First-principles data

With r²SCAN, we obtain for Hf4Fe3Ir (space group Pmmm) a nearest-neighbour Hf–Fe distance of 2.68 Å and a nearest-neighbour Hf–Ir distance of 2.76 Å.